First-principles data

formula, symmetry, method, remark, energy of mixing from Pd2Au5Ag2 and Pd2Au5Hg2 in the C2/m structure [meV/atom]
Pd2Au5AgHg, Cm, DFT (LDA), doubtful: it includes the strain energy of another functional's geometry, -2.321